DFT results

NaCd₂ScHf₂S₈ (P222₁) by r2SCAN+rVV10 => net magnetization 0.00 μB per atom
Co7Ge2 (P-3m1) by DFT-r2SCAN => net magnetization 1.23 μB per atom
Ta₄Se₉ (R3m) by r2SCAN+rVV10 (remark: the magnetic order is undecided) => net magnetization 0.05 μB per atom
CsCuSnS₃ (P2₁/m) by r2SCAN+rVV10 => net magnetization 0.00 μB per atom